First-principles data

Ca2SeS (space group R-3m, #166)
functional: r2SCAN meta-GGA
wavenumber ν̃ of the most intense IR line: 211 cm⁻¹
integrated IR intensity (strongest peak): 932 km/mol
total integrated IR intensity: 1509 km/mol
highest polar longitudinal optical phonon frequency: 318 cm⁻¹

TeSeO4 (space group Cc, #9)
functional: r2SCAN meta-GGA
wavenumber ν̃ of the most intense IR line: 561 cm⁻¹
integrated IR intensity (strongest peak): 1678 km/mol
total integrated IR intensity: 7077 km/mol
highest polar longitudinal optical phonon frequency: 843 cm⁻¹

Na2WO2F4 (space group Pbcn)
functional: r2SCAN meta-GGA
wavenumber ν̃ of the most intense IR line: 900 cm⁻¹
integrated IR intensity (strongest peak): 432 km/mol
total integrated IR intensity: 2502 km/mol
highest polar longitudinal optical phonon frequency: 990 cm⁻¹

Dy3NiGaS7 (space group P6_3, #173)
functional: r2SCAN and HSE06
wavenumber ν̃ of the most intense IR line: 210 cm⁻¹
integrated IR intensity (strongest peak): 1522 km/mol
total integrated IR intensity: 4881 km/mol
highest polar longitudinal optical phonon frequency: 406 cm⁻¹

Y3WO6(BO3) (space group P6_3, #173)
functional: r2SCAN meta-GGA
wavenumber ν̃ of the most intense IR line: 1344 cm⁻¹
integrated IR intensity (strongest peak): 2360 km/mol
total integrated IR intensity: 13416 km/mol
highest polar longitudinal optical phonon frequency: 1382 cm⁻¹

CaPdF6 (space group R-3, #148)
functional: r2SCAN meta-GGA
wavenumber ν̃ of the most intense IR line: 578 cm⁻¹
integrated IR intensity (strongest peak): 904 km/mol
total integrated IR intensity: 2108 km/mol
highest polar longitudinal optical phonon frequency: 662 cm⁻¹

Tl6Si2O7 (space group P-3, #147)
functional: r2SCAN meta-GGA
wavenumber ν̃ of the most intense IR line: 895 cm⁻¹
integrated IR intensity (strongest peak): 4808 km/mol
total integrated IR intensity: 10435 km/mol
highest polar longitudinal optical phonon frequency: 1043 cm⁻¹

GaCrSe3 (space group Pnma, #62)
functional: r2SCAN and PBEsol+U
wavenumber ν̃ of the most intense IR line: 249 cm⁻¹
integrated IR intensity (strongest peak): 271 km/mol
total integrated IR intensity: 820 km/mol
highest polar longitudinal optical phonon frequency: 297 cm⁻¹